Calculated properties

| Formula | Space group | Theory | Remark | Mixing energy relative to Pd3FeAg2 and Pd3CoAg2 in the P4/mmm structure [meV per atom] | νH | Longitudinal acoustic velocity (polycrystalline average) [km/s] | Transverse acoustic velocity vT in polycrystalline form [km/s] | θD^el [K] |
|---|---|---|---|---|---|---|---|---|
| Ag4CoFePd6 | I4/mmm | PBEsol | not the ground state | -6.036 | 0.348 | 4.654 | 2.249 | 307.4 |